With PET-OMat-S (machine-learned potential), we obtain for Ge₂Sc₂Te₅ (space group P3̄m1) an elastic stiffness coefficient c44 of 9.35 GPa.
With GFN1-xTB (tight binding), we obtain for InGa5As6 (space group P3m1) an elastic stiffness coefficient c44 of 20.86 GPa.
Calculations on FePd₃Ni₃Al (space group P4̄m2) with PET-OMat-S (machine-learned potential) yield an elastic stiffness coefficient c44 of 91.24 GPa.
Calculations on Ge₃C (space group P6₃mc) with GFN1-xTB (tight binding) yield an elastic stiffness coefficient c44 of 36.30 GPa, a Poisson's ratio (Hill) of 0.339, a Vickers hardness (empirical model) of 5.074 GPa, a polycrystalline longitudinal elastic wave velocity vl of 5.183 km s⁻¹, a shear sound speed (polycrystalline) of 2.558 km s⁻¹ and a θD from the mean sound velocity of 322.8 K.
Calculations on Ti2PtCu (space group P4mm) with MACE-MPA-0 (machine-learned potential) yield an elastic stiffness coefficient c44 of 92.33 GPa and a Poisson's ratio (Hill) of 0.321.
Calculations on In4PAs3 (space group P3m1) with GFN1-xTB (tight binding) yield an elastic stiffness coefficient c44 of 12.44 GPa, a Poisson's ratio (Hill) of 0.374, a Vickers hardness (empirical model) of 2.337 GPa, a polycrystalline longitudinal elastic wave velocity vl of 3.790 km s⁻¹, a shear sound speed (polycrystalline) of 1.698 km s⁻¹ and a θD from the mean sound velocity of 188.6 K.
With PET-OMAD-S (machine-learned potential), we obtain for TaNbCN (space group P4/mmm) an elastic stiffness coefficient c44 of 107.4 GPa, a Poisson's ratio (Hill) of 0.287, a polycrystalline longitudinal elastic wave velocity vl of 6.670 km s⁻¹, a shear sound speed (polycrystalline) of 3.647 km s⁻¹ and a θD from the mean sound velocity of 549.2 K.
Calculations on Ti₇Nb₂ (space group P6̄m2) with PET-OMat-S (machine-learned potential) yield an elastic stiffness coefficient c44 of 22.35 GPa.